Simulation summary

We ran HISS + one-dimensional multiphonon theory with HSE06 coupling on a substitutional tellurium impurity at the oxygen site in bixbyite In$_{2}$O$_{3}$ (M$_{tot}$ = 1 μ_B at q = +3, M$_{tot}$ = 0 μ_B at q = +2, metastable state at q = +3) (remark: it has rearranged away from the named sites; one charge is never the lowest (negative U); one vibration describes it poorly; other routes probably dominate; such values missed their lab check badly, and real capture can be far faster) and found that its direct multiphonon capture cross-section at 300 K (electron capture at charge +3) is 5.1e-20 cm².
We ran r2SCAN on a substitutional gallium impurity at the niobium site in NNb$_{2}$ in P-31m, no. 162 (remark: not checked against measurements) and found that its solution energy (against bulk Ga and bulk Nb) is 2.30 eV.
When the intermediate in the aqueous oxidation of the Si-H bond of Si(SiH3)3-H (a cluster model of silicon) by H2O2 (2 further explicit waters, etchant at 1 mol/L, multistep oxidation; at this point: adduct) is calculated with B3LYP-D4/C-PCM, the Si-H distance (bond to the leaving group) is 1.576 Å, the Si-O distance (new bond) is 1.972 Å and the angle between the new bond and the bond to the leaving group is 172 degrees.
We ran HSE06 on Bi on Ge's site next to P on Ge's site in diamond-cubic Ge in Fd-3m (at the measured lattice, charge +1, spin 1/2, about Cs symmetry, nucleus: P with 3 Ge at 2.37 to 2.38 Å and 1 Bi at 2.76 Å, part of the defect and with the most spin) (remark: this charge is never the stable one; the isotropic part lacks core polarization) and found that its isotropic ³¹P hyperfine coupling a is 494 MHz and its axial ³¹P hyperfine coupling b (A∥ = a + 2b) is 78.8 MHz.
We ran r2SCAN ΔSCF on r2SCAN+rVV10 geometries on a W atom (in Cl3W; bonded to 3 Cl, and to 6 Al of the surface) of the adsorbed product of the step WCl4* → WCl3* + Cl* (earlier: WCl5 dissociates at its bond to Cl) on bare Al(111) slab (at a coverage of 0.91/nm²) (remark: not checked against measurements; the product may have lower forms; less sure for a transition metal in a compound) and found that its core-level W 4f7/2 binding-energy shift (relative to W bonded to 6 F in gaseous WF6, after adding the adsorbate-free surface's work function) is -11.07 eV, its initial-state part of the W 4f7/2 shift (relative to W bonded to 6 F in gaseous WF6, after adding the adsorbate-free surface's work function) is -6.77 eV and its final-state (screening) part of the W 4f7/2 shift (relative to W bonded to 6 F in gaseous WF6, after adding the adsorbate-free surface's work function) is -4.30 eV.
We ran transition-state theory on rev-vdW-DF2//r2SCAN+rVV10 on the reaction O-ZrCl3* + H2O → O-ZrCl2(OH)* + HCl (co-reactant's ligand exchange; following O-H* + ZrCl4 → O-ZrCl3* + HCl; the grafted Zr is bonded to one O and one OH of the surface) on amorphous HfO$_{2}$ with a surface OH density of 6.7 nm⁻² (simulation cell of area 1.19 nm²) (remark: r2SCAN+rVV10 missed its lab check on barriers; a higher saddle may lie on the way; one patch of a glass that a learned potential made; the barrier may be largely the molecule's release from another site; the products lie above the transition state; the saddle may be that of another motion) and found that its log10 of the rate constant of crossing the barrier in s⁻¹ (from the adsorbed state, 400 °C) is 8.2.
We ran r2SCAN+rVV10 on the removal of one surface atom as SiI3(g) on initially unpassivated silicon (111), 2×2 adatom model with rest atoms, after adsorbing 10.4 iodine atoms per nm² (cell area 1.53 nm²) (remark: not checked against measurements; a rebuilt layer, which a real surface needn't reach; an upper bound) and found that its removal energy (at the easiest site found, with any ligands taken from the surface) is 0.69 eV.
We ran ωB97M(2) with measured sublimation enthalpies and rev-vdW-DF2's formation energy of the solid on the reaction 3 Ni(tmeda)Cl2(g) + 7 AlI3(g) → Ni3Al(s) + 6 AlClI2(g) + 3 tmeda(g) + 9/2 I2(g) (tmeda: tetramethylethylenediamine) (remark: the same calculation in ωB97M-V missed its lab check) and found that its reaction enthalpy at 298 K is 5.93 eV.
We ran r2SCAN on NiAl (CsCl structure) Σ3 (111)[1-10] STGB containing interstitial F (solute coverage of 1.76 nm⁻²) (remark: not checked against measurements) and found that its segregation energy from the same sort of site in bulk NiAl (negative if bound) (most stable site) is -1.61 eV.
We ran rev-vdW-DF2 on the band of the Ti-Cl stretch of Cl bonded to Ti (one mode per cell) at the reacting site after the step TiCl4 → TiCl3* + Cl* on bare rhodium (111) substrate (simulation cell of 1.0 nm²) (remark: not checked against measurements; the product may have lower forms) and found that its infrared intensity (per cell, field normal to the surface) is 27 km/mol.
When polar o-HfO$_{2}$ co-doped on the cation sublattice with Ca (3.12%) and Ta (6.25%) (cell relaxed to zero stress, single Hf$_{29}$Ta$_{2}$CaO$_{64}$ SQS, all units switched together through Pbcm, oxygen penetrating the cation planes) is calculated with r2SCAN (remark: the same calculation in r2SCAN+rVV10 missed its lab check; real films switch at far lower fields), the intrinsic coercive field from the path's steepest slope (forward) is 19.2 MV/cm and the intrinsic coercive field from the path's steepest slope (backward) is 20.0 MV/cm.
When a sulfur adatom on silver (111) is calculated with r2SCAN+rVV10 (remark: not checked against measurements), the adsorption energy from the free atom (negative if bound) is -3.789 eV.
When gaseous AgC5F6HN2 in the saturated vapor over solid Ag3(C5HF6N2)3 (C5HF6N2 has SMILES FC(F)(F)c1cc(C(F)(F)F)[n-]n1) (molecular crystal, space group P-1, 2 formula units per primitive cell, an ordered model of a disordered crystal) is calculated with r2SCAN+rVV10//rev-vdW-DF2 (remark: the same calculation in rev-vdW-DF2 missed its lab check on differences between like compounds; melting and decomposition are ignored; a very soft mode may overstate the entropy and pressure), the mole fraction (at the temperature where the vapor pressure is 1 Torr) is 1.1e-10.
We ran r2SCAN+rVV10 on a C atom (bonded to 2 H and C, and to Al of the surface) of intact adsorbed AlEt3 on bare, unpassivated (10-10) AlN (at a coverage of 1.08/nm²) (remark: partly dissociated, with a bond stretched by over 18%; at best metastable, as a reacted form is lower) and found that its shortest bond length C-H is 1.10 Å, its longest bond length C-H is 1.11 Å, its bond length C-C is 1.54 Å, its bond length C-Al (to the surface) is 2.08 Å and its height above the adsorbate-free surface's top heavy atom is 2.1 Å.
We ran HSE06 on an oxygen interstitial next to a substitutional germanium impurity at the aluminum site in alpha-Al$_{2}$O$_{3}$ in R-3c, no. 167 (charge-state-specific ground-state geometry) (remark: not checked against measurements) and found that its change in formation energy at a hydrostatic volume change of -1.5% (charge -3, Fermi level at the valence band top) is 600 meV, its change in formation energy at a hydrostatic volume change of +1.5% (charge -3, Fermi level at the valence band top) is -595 meV, its change in formation energy at -2% biaxial strain in the (001) plane (charge -3, Fermi level at the valence band top) is 1208 meV, its change in formation energy at +2% biaxial strain in the (001) plane (charge -3, Fermi level at the valence band top) is -1866 meV, its change in formation energy at -1% strain under uniaxial stress along [100] in the most favourable orientation (charge -3, Fermi level at the valence band top) is 175 meV and its change in formation energy at +1% strain under uniaxial stress along [100] in the most favourable orientation (charge -3, Fermi level at the valence band top) is -372 meV.
When a surface Pt atom (bonded to 9 Pt, and to Ga of the adsorbate; level with the adsorbate-free surface's top heavy atom; one of 3 alike) beside the adsorbed product of the step GaMe3 → GaMe2* + Me* on bare Pt(111) slab (at a coverage of 0.94/nm²) is calculated with RPBE ΔSCF on r2SCAN+rVV10 geometries (remark: its lab check passed, but had no case like this; the program warned about the relaxation's electronic state; the product may have lower forms), the core-level Pt 4f7/2 binding energy (from the Fermi level, calibrated to one measured line) is 70.86 eV and the core-level Pt 4f7/2 binding-energy shift (relative to the substrate's own line) is -0.20 eV.
When a substitutional osmium impurity at the gallium site in GaP (charge +1, atom: P with 1 Os at 2.27 Å and 3 Ga at 2.41 Å, 2.3 Å from the defect) is calculated with HSE06 ΔSCF on r2SCAN geometries (remark: such values missed their lab check, which had only other elements; one k-point can split like atoms by about 0.3 eV), the core-level P 2p binding-energy shift (relative to the perfect crystal) is 0.66 eV.
When Cl$_{2}$ on bare C-type (bixbyite) Y$_{2}$O$_{3}$(111) (molecular adsorption, coverage 0.52 nm⁻²) is calculated with r2SCAN+rVV10 (remark: at best metastable, as a reacted form is lower in r2SCAN+rVV10), the shortest bond from adsorbate Cl to surface Y is 2.75 Å and the largest change in Cl-Cl bond length on adsorption is 0.218 Å.
When an added La atom in a-WSi$_{2}$ (starting positions at the largest voids, after relaxation, mean over sites) is calculated with RPBE on r2SCAN geometries (remark: not checked against measurements; a learned potential made the glass), the solution energy (against bulk La) is -0.39 eV.
When the band of the Si-N stretch of NH2 bonded to Hf and Si (one mode per cell) at the reacting site after the step N-H* + Hf(NEtMe)4 → N-Hf(NEtMe)3* + HNEtMe on α-cristobalite SiO2(101) with 4.9 NH2 per nm² (1.6 nm² cell) is calculated with rev-vdW-DF2 (remark: such values missed their lab check in r2SCAN+rVV10; one of several forms of this termination; the product may have lower forms; less sure, as it couples to atoms that were held), the harmonic wavenumber is 766 cm-1.
We ran r2SCAN + T-matrix and Boltzmann transport on a substitutional chromium impurity at the carbon site in 4H-CSi (4H polytype, quasi-cubic C site, neutral charge state with 2 unpaired electrons, Cr relaxed off-site into an interstitial–vacancy-like pair, directionally averaged) (remark: this method missed its lab check; leaves out scattering by the defect's spin or reorientation) and found that its lattice thermal conductivity at 300 K (1e17 defects/cm³) is 426 W/(m K), its lattice thermal conductivity at 300 K (1e18 defects/cm³) is 408 W/(m K), its lattice thermal conductivity at 300 K (1e19 defects/cm³) is 313 W/(m K) and its lattice thermal conductivity at 300 K (1e20 defects/cm³) is 161 W/(m K).
We ran DD-RSH-CAM on P on Al's site in GaAlSb2 in P-4m2 (an ordered alloy) and found that its emission width at 300 K (hole capture at charge 0) is 0.17 eV.
When S_Te substitutional defect at a 30° Shockley partial with Te core in TeZn in F-43m, no. 216 (Burgers vector 1/6⟨112⟩, line direction ⟨110⟩, glide plane (111), lowest-energy core found, one defect per 17.3 Å of line) is calculated with dielectric-dependent r2SCAN hybrid on r2SCAN geometries (remark: the same calculation in r2SCAN missed its lab check in Si), the binding energy to the dislocation (positive if they attract, charge 0) is 0.31 eV.
When HF attack on a MoO$_{2}$(OH)-OMoO$_{2}$OH cluster representing MoO$_{3}$ with Mo–O bond rupture in aqueous medium (plus 2 explicit H2O, etchant conc. 1 M, route beginning with attachment of the incoming group to the metal) is calculated with ωB97M-V/C-PCM//B3LYP-D4 (remark: this method missed its lab check; includes the metal's uptake of water; the metal may hold too few waters; forms with a further bridge, which can be much lower, were left out), the Gibbs energy of the reactant complex relative to the separated reactants (25 °C) is -12.9 kJ/mol, the Gibbs energy of the first transition state relative to the separated reactants (Mo-F forms and H transfer, 25 °C) is 12.1 kJ/mol, the Gibbs energy of the intermediate relative to the separated reactants (with the bond whole and a new group other than water on the metal, 25 °C) is -28.6 kJ/mol, the Gibbs energy of the second transition state relative to the separated reactants (Mo-O breaks and H transfer, 25 °C) is 5.2 kJ/mol and the Gibbs energy of the product complex relative to the separated reactants (25 °C) is -10.0 kJ/mol.
We ran LDA on Sr$_{4}$Hf$_{3}$O$_{10}$ (Ruddlesden-Popper) (P21/c phase, (001) film, biaxial strain of -2%) (remark: not checked against measurements; the Ruddlesden-Popper cell can't hold tilts that may lower it) and found that its strain energy relative to the stress-free cell is 141.9 meV per formula unit and its mean in-plane stress (positive if tensile) is -3.4 GPa.
When an O atom (bonded to 2 Ga and 1 Zn; to 1 In, 1 Ga and 1 Zn without the defect; 3.40 Å from the defect) at an O vacancy with one H 3.9 Å away (charge -1; as H on metal; the missing O was bonded to 1 In, 2 Ga and 1 Zn; the metals nearest to the vacant site are Zn at 1.5 Å, Ga at 1.8 Å, Ga at 2.1 Å, Zn at 2.6 Å and In at 3.6 Å) in amorphous oxide with a metal composition of In:Ga:Zn = 2:3:1 is calculated with r2SCAN (remark: such values missed their lab check; a learned potential made the glass; metals trap two of the electrons, and in HSE06 such forms are almost never as stable as charge +1), the quadrupole coupling C_Q of ¹⁷O is 5.00 MHz and the field-gradient asymmetry η is 0.28.
We ran RPBE//rev-vdW-DF2 on the reaction Si2H6* → 2 SiH3* on Si-terminated IrSi(011) (axes b < a < c) precovered with 5.1 F per nm² (A = 1.57 nm²) (remark: only an estimate, as no saddle converged; further bonds break past the saddle) and found that its reverse activation barrier from the separately adsorbed products is 2.74 eV.
When an O vacancy near the interface of SiO$_{2}$ on the polar faces of Al$_{0.25}$Ga$_{0.75}$N (a-SiO$_{2}$, 3.6 Å from interface 1 on metal-polar Al$_{0.25}$Ga$_{0.75}$N(0001), site with 2 Si neighbours) is calculated with HSE06 (remark: one site in one model; this method missed its lab check; includes rebonding), the vertical level above valence band of Al0.25Ga0.75N (charge 0 to +1) is -0.12 eV, the relaxation energy after the vertical transition (charge 0 to +1) is 3.14 eV and the mass-weighted displacement ΔQ between the charge states (+1/0) is 19.9 amu^½ Å.
When a substitutional boron impurity at the indium site in InN (1×10²⁰ defects per cm³ in the +1 charge state, 1 unpaired spin each, B displaced from the lattice site, without phonon-carrier scattering) is calculated with r2SCAN + T-matrix and Boltzmann transport (remark: this method missed its lab check on dopants that give free carriers; the defect's scattering is probably a little low; leaves out scattering by the defect's spin or reorientation), the lattice thermal conductivity at 300 K (perpendicular to c) is 42.8 W/(m K) and the lattice thermal conductivity at 300 K (along c) is 49.5 W/(m K).
When the reactant complex of the gas-phase oxidative addition TaHCp2 + HF → TaH2Cp2F (triplet state) is calculated with ωB97X-D3(BJ), the F-H distance (bond that the reaction breaks) is 0.96 Å, the F-H Mayer bond order (bond that the reaction breaks) is 0.84, the Ta-F distance (bond that the reaction forms) is 3.48 Å, the Ta-F Mayer bond order (bond that the reaction forms) is 0.07, the Ta-H distance (bond that the reaction forms) is 2.65 Å and the Ta-H Mayer bond order (bond that the reaction forms) is 0.08.
When the product complex of the gas-phase protolysis Ni(CH2CHCH2)Cp + HBr → Ni(CH2CHCH2)Br + CpH (multiplicity: singlet) is calculated with PBE0-D3(BJ)//ωB97X-D3(BJ) (remark: not checked against measurements), the enthalpy at 298 K relative to the separated reactants is -57.0 kJ/mol.
When the gas-phase reaction Ru(PF3)4 → Ru(PF3)3 + PF3 is calculated with a collision-limit estimate on ωB97M-V//PBE0-D3(BJ) (remark: not checked against measurements; a ground state's spin is unsure), the log10 of an upper bound on the high-pressure rate constant in s⁻¹ (200 °C) is 0.1.